DFT results

ωB97M-V//ωB97X-D3(BJ) gives gaseous Cp⁺ (triplet, cation of: cyclopentadienyl radical) (remark: the singlet is spin-contaminated, so the true gap is probably about twice this) an electronic energy of the singlet relative to the triplet of 0.13 eV.
r2SCAN-D4//ωB97X-D3(BJ) predicts that gaseous MoH2F3⁺ (triplet, rearranged, cation of: trifluorodihydridomolybdenum) (remark: the singlet is spin-contaminated, so the true gap is probably about twice this) has an electronic energy of the singlet relative to the triplet of 0.36 eV.
B2GP-PLYP-D3(BJ)//ωB97X-D3(BJ) predicts that gaseous NiCl⁺ (triplet, cation of: nickel monochloride) (remark: the singlet is spin-contaminated, so the true gap is probably about twice this) has an electronic energy of the singlet relative to the triplet of 0.69 eV.
ωB97M-V//ωB97X-D3(BJ) gives gaseous Ru(Me-amd)⁺ (triplet, cation of: (N,N'-dimethylacetamidinato)ruthenium) (remark: the singlet is spin-contaminated, so the true gap is probably about twice this) an electronic energy of the singlet relative to the triplet of 0.29 eV.
PBE0-D3(BJ)//ωB97X-D3(BJ) predicts that gaseous TiCp(NH2)2⁻ (triplet, anion of: diamido(cyclopentadienyl)titanium) (remark: the singlet is spin-contaminated, so the true gap may differ much) has an electronic energy of the singlet relative to the triplet of 0.22 eV.
B2GP-PLYP-D3(BJ)//ωB97X-D3(BJ) gives gaseous Mo(O)MeCl (name: chloro(methyl)oxomolybdenum) (remark: the singlet is spin-contaminated, so the true gap is probably about twice this) an electronic energy of the singlet relative to the triplet of 0.30 eV.
B2GP-PLYP-D3(BJ)//ωB97X-D3(BJ) gives gaseous MoF4(OH)⁻ (triplet, anion of: tetrafluoro(hydroxo)molybdenum) (remark: the singlet is spin-contaminated, so the true gap is probably about twice this) an electronic energy of the singlet relative to the triplet of 0.42 eV.
B2GP-PLYP-D3(BJ)//ωB97X-D3(BJ) gives gaseous P(OH)2⁻ (triplet, in loosely held pieces, anion of: dihydroxophosphorus) (remark: a ground state's spin is unsure) an electronic energy of the singlet relative to the triplet of 0.30 eV.
PBE0-D3(BJ)//ωB97X-D3(BJ) gives gaseous MoOFCl (name: chlorofluorooxomolybdenum) (remark: the singlet is spin-contaminated, so the true gap is probably about twice this) an electronic energy of the singlet relative to the triplet of 0.29 eV.
r2SCAN-D4//ωB97X-D3(BJ) gives gaseous NiF(dmap) (name: (1-dimethylamino-2-propoxo)fluoronickel) (remark: the singlet is spin-contaminated, so the true gap may differ much) an electronic energy of the singlet relative to the triplet of 0.40 eV.
r2SCAN-D4//ωB97X-D3(BJ) gives gaseous SbO⁻ (triplet, anion of: antimony monoxide) (remark: the singlet is spin-contaminated, so the true gap is probably about twice this) an electronic energy of the singlet relative to the triplet of 0.23 eV.
PBE0-D3(BJ)//ωB97X-D3(BJ) gives gaseous NiOCl⁻ (triplet, anion of: chlorooxonickel) (remark: the singlet is spin-contaminated, so the true gap is probably about twice this) an electronic energy of the singlet relative to the triplet of 0.46 eV.